| Crystal | Symmetry | Case | Theory | Result |
|---|---|---|---|---|
| Y₅S₇ | C2/m | - | GAM | electronic DOS in a window of about ±0.4 eV centered on the Fermi energy 0.181 states/eV per atom |
| Zr2Sn3Se10 | C2/m | -0.8% uniaxial strain along [010] | r²SCAN+D3(BJ) | energy relative to the unstrained structure 0.595 meV per atom; σ_uniaxial (tensile > 0) -0.882 GPa |